DD-PBE0 on HSE06 geometries run on C (Fd-3m), Ag on C's site, charge -1, spin 1, about C3v symmetry, nucleus: C with 4 C at 1.54 to 1.56 Å, 2.97 Å from the atom with the most spin, mean of 3 alike finished: ¹³C isotropic hyperfine parameter a_iso = 4.64 MHz, dipolar ¹³C hyperfine coupling constant T (A∥ = a_iso + 2T) = -0.51 MHz, Voronoi spin population of the atom = 0.014 electrons
DFT (r2SCAN) run on Si (Fd3̄m), ordered alloy with selenium at a site fraction x = 1/16 on the silicon sublattice, cell formula Si₁₅Se, SG R3m, charge 0, tensile axis [111], other σij = 0 (remark: the cell distorts with no load, and only one orientation of that was followed; a metastable form, as the cell has a lower one with no load) finished: spacing of the Si-Si neighbours stretched most by the load at 20% strain in tension = 3.102 Å
RPBE run on diffusion of the pair of substitutional S and a vacancy on Ir sites along the Σ5 (310)[001] symmetric tilt grain boundary in CsCl-type IrAl (remark: not checked against measurements) finished: defect segregation energy with respect to bulk IrAl (negative = bound) = -1.11 eV
RPBE on r2SCAN geometries run on Ti₂AlC (P6₃/mmc), Cdᵢ defect (remark: not checked against measurements; it pushes an atom of Al off its site) finished: dissolution energy of Cd, referenced to bulk Cd = 1.62 eV
TASK run on nitrogen vacancy near the SiO₂/GaN(11̄00) interface, 6.2 Å inside the GaN layer from interface no. 1, 4-fold Ga coordination (remark: one site in one model; the same calculation in HSE06 missed its lab check) finished: defect effective U parameter centered on charge state +2 = -0.15 eV, defect effective U parameter centered on charge state +1 = 2.61 eV, defect effective U parameter centered on charge state 0 = 0.12 eV
r2SCAN+rVV10 run on Ge4SeS3 (P-1), Br on Se's site, an ordered alloy finished: Q_Bader(Br), q = +1 = -0.50 e, Q_Bader(Br), q = 0 = -0.52 e
r2SCAN+rVV10 run on hydrogenated amorphous silicon carbide (a-SiC:H, 42 at.% H, Si₄₀C₄₄H₆₀ cell), reaction Si-Si + H2S → Si-SH + H-Si of one molecule with one Si-Si bond, one typical scissile bond of 2.39 Å, first coordination shell of the attacked Si: 1 H, 2 C, 1 Si, of the leaving Si: 2 C, 2 Si at 95°, 115° and 130° from the bond (remark: the glass is a bond-switching model; other bonds change too) finished: zero-point energy (ZPE) contribution to the transition state energy, referenced to the isolated molecule and the empty glass = 0.00 eV
r2SCAN+rVV10 run on a free-standing (-111) film of 6 cation layers cut from monoclinic (P21/c) Hf0.5Zr0.5O2, Hf and Zr in alternate planes, with 2 H2O taken up on each face, doped with 2 N for O and 1 O vacancy per 44 Å² cell, dopants in the middle layers (remark: not checked against measurements; sensitive to the arrangement of H; the k-mesh can miss a band edge) finished: ionisation potential at the surface with the higher vacuum level before doping = 6.54 eV, ionisation energy at the face with the lower vacuum level before doping = 6.25 eV, electron affinity at the face with the higher pre-doping vacuum level = 3.06 eV, EA of the face with the lower vacuum level before doping = 2.77 eV, calculated bandgap energy (counting any surface states) = 3.5 eV
binary-encounter-Bethe (BEB) theory on G0W0 levels//ωB97X-D3(BJ) run on gaseous Si(OH)4, name: tetrahydroxysilane (remark: not checked against measurements) finished: E(σ_max) for electron-impact ionization = 92 eV
LAK on r2SCAN geometries run on amorphous Ga-Zn mixed oxide with a molar Ga-to-Zn ratio of 5:1, Ga atom (bonded to 5 O at 1.87 to 2.01 Å), quenched structure 6, no defects (remark: such values missed their lab check; a learned potential made the glass; the sign means little, as η is near 1) finished: ⁷¹Ga QCC (C_Q) = -8.0 MHz
PBEsol ΔSCF on r2SCAN+rVV10 geometries run on OH-terminated α-cristobalite SiO₂(101) bearing 4.9 single Si–OH groups per square nanometer, O atom (in H5O3Si2; bonded to 2 O) of the adsorbed product of the step O-SiH2(SiH3)* + O3 → O-SiH(SiH3)(OOOH)* (earlier: Si3H8 binds at O-H and loses SiH3 as SiH4), adsorption density 0.61 nm⁻² (remark: its lab check passed, but had no case like this; the product may have lower forms; less sure, as electrons probably drifted into a level that the hole pulls down) finished: O 1s binding energy (referenced to the vacuum level of the adsorbate-free surface, calibrated to one measured line) = 540.41 eV, O 1s BE shift from the substrate signal = 2.47 eV
LC-ωPBE-D3(BJ)/SMD//B3LYP-D4 run on the aqueous cleavage of the Si-N bond of Si(NH2)F2-N(SiH3)2 (a cluster model of silicon nitride) by HF2⁻ with NH4⁺, 3 further explicit waters, etchant at 1 mol/L, its parts already together, associative path (remark: this method missed its lab check) finished: ΔG for forming the fourth intermediate, an adduct, from the isolated reactants at 25 °C = -42.8 kJ/mol, G(TS5, Si–N cleavage) − G(separated reactants) at 25 °C = -21.8 kJ/mol, Gibbs free energy of the product complex relative to the separated reactants at 25 °C = -98.8 kJ/mol
DFT (r2SCAN) run on amorphous In-Zn mixed oxide with a molar In-to-Zn ratio of 2:1, In atom (bonded to 6 O; 2.58 Å from the defect) at an O vacancy with one H 4.4 Å away (charge -1; as H on metal; the missing O was bonded to 2 In and 2 Zn; the metals nearest to the vacant site are In at 1.8 Å, In at 2.0 Å, Zn at 2.2 Å, Zn at 3.2 Å and In at 3.5 Å) (remark: not checked against measurements; a learned potential made the glass; the structure isn't a minimum in HSE06; it may ionize in a larger cell; metals trap two of the electrons, and in HSE06 such forms are almost never as stable as charge +1; without the cell's charged background, about 0.2 eV higher per unit of positive charge; with the core hole its sign may differ) finished: initial-state contribution to the In 1s binding energy shift from the average over In atoms in the defect-free film = 0.03 eV, initial-state chemical shift of the In 1s XPS binding energy from the same atom's defect-free value = -0.09 eV
DFT (r2SCAN) run on Ti2N (P42/mnm), Ir migration by the vacancy mechanism, on Ti's site, paired with a vacancy of Ti finished: magnetic moment of Ir in the lowest-energy state = 0 μB, ΔV_rel (ground state) = -4.6 Å³, minimum Ir-N distance in the ground state = 2.03 Å
HSE06 on r2SCAN geometries run on amorphous In-Zn mixed oxide with a molar In-to-Zn ratio of 1:5, O atom (bonded to 2 In and 2 Zn; 3.18 Å from the defect) at interstitial H (charge +1; as a hydroxyl; nearest metals Zn at 2.2 Å, Zn at 2.4 Å, Zn at 2.5 Å, Zn at 2.6 Å and Zn at 3.0 Å) (remark: such values missed their lab check; a learned potential made the glass; includes a lasting rearrangement of the glass) finished: C_Q (e²qQ/h) of ¹⁷O = 2.66 MHz
r2SCAN+rVV10 run on sphalerite-structure GaN:(Be,Ge) with 25 at.% Be and 25 at.% Ge relative to all cations, σ = 0, single SQS configuration, Ga₂₄Be₁₂Ge₁₂N₄₈ finished: average Bader charge of Ga = 1.65 e, average Bader charge of Ge = 2.06 e, average Bader charge of Be = 1.73 e, average Bader charge of N = -1.77 e